Crystal & Symmetry & System & Theory & Remark & Result \\
\hline
gas-phase dissociation SiMe(OEt) → SiMe + OEt & - & - & r²SCAN-D4//ωB97X-D3(BJ) & not checked against measurements; a structure keeps a stray imaginary mode & bond dissociation energy D_0 4.44 eV \\
C dangling bond (backed by three C, a C on a Si site of the top layer) with P in place of the C near the interface of SiO2 on the polar faces of 4H-SiC (model 4) & - & 1.1 Å inside 4H-SiC from interface 1, SiO₂/4H-SiC on the (0001) Si face & HSE06 & one site in one model; one charge is only metastable; this method missed its lab check & (+2/+1) charge transition level above the VBM of 4H-SiC -0.15 eV \\
the gas-phase dissociation FeOBr2⁻ → FeBr2⁻ + O & - & - & ωB97M-V//ωB97X-D3(BJ) & not checked against measurements; unsure, as CCSD(T) disagrees & energy of dissociation at 0 K 3.93 eV \\
rhenium at the coincidence-lattice interface of molybdenum (110) with the aluminum-terminated (0001) face of α-phase Al₂O₃ & - & substitutional at the most loosely packed Mo site, 0.77 nm² per solute, 11:4 supercell matching, rotation 7.1°, in-plane strain in Al₂O₃ of 2.4% and -3.9% & r²SCAN & not checked against measurements; an idealized interface, with no sites tried inside the Al2O3; the cell's two interfaces act on each other across the thin layer & ΔE_seg (bulk Mo substitutional reference, negative = exothermic segregation) -0.11 eV \\
rhombohedral GaInZnO₄ & #160 & Sn incorporated on the In sublattice, ordered structure, charge state +1, phonon-carrier scattering neglected, directionally averaged & r²SCAN + T-matrix and Boltzmann transport & this method missed its lab check on dopants that give free carriers; the defect's scattering is probably a little low; the real, disordered material conducts heat much less well & κph (T = 300 K, n_def = 1 × 10¹⁷ cm⁻³) 24.8 W m⁻¹ K⁻¹; phonon heat conductivity for 1 × 10¹⁸ defects per cubic centimetre at 300 K 24.8 W m⁻¹ K⁻¹; phononic thermal conductivity at 300 K with 1 × 10¹⁹ defects per cubic centimetre 24.7 W m⁻¹ K⁻¹; lattice thermal conductivity (LTC) with 1 × 10^20 defects/cm^3 at T = 300 K 24.1 W m⁻¹ K⁻¹; 300 K lattice thermal conductivity at a defect density of 1E21 cm-3 20.7 W m⁻¹ K⁻¹ \\
ZnMe2 adsorbed on bare Si(100), with buckled dimers (p(2×2)) & - & coverage 0.85 per nm², reacted: split into ZnCH3 (on Si) and CH3 (on Si), 1 Zn-C bond opened & rev-vdW-DF2//r²SCAN+rVV10 & the same calculation in r2SCAN+rVV10 missed its lab check & reactive chemisorption energy, gas-phase reference (negative = exothermic) -2.57 eV \\
hexagonal La2O3 & P-3m1 & C on O's site, on the 1a site with 6 La + 6 O neighbours at a mean 2.94 Å & HSE06 & a further charge may be stable & highest stable charge q 6 e; lowest stable charge state -2 e \\
gas-phase reaction Ir(iPr-amd)(C2H4)2 → Ir(C2H4)2 + iPr-amd & - & iPr-amd: N,N'-diisopropylacetamidinato & ωB97M-V//PBE0-D3(BJ) & not checked against measurements; unsure, as CCSD(T) disagrees & bond dissociation energy at 298 K (as an enthalpy) 326.5 kJ/mol; ΔGr at 298 K and 1 bar 261 kJ/mol; ΔGr at 500 K and 1 bar 215 kJ/mol; ΔGr at 700 K and 1 bar 170 kJ/mol \\